DFT-PBEsol gives randomly placed Ag atoms on W sites in cubic W (#229) (concentration of 6.0 per 100 host sites) a shortest Ag–Ag distance of 2.69 Å, a minimum Ag–W nearest-neighbor distance of 2.73 Å and a shortest W–W distance of 2.61 Å.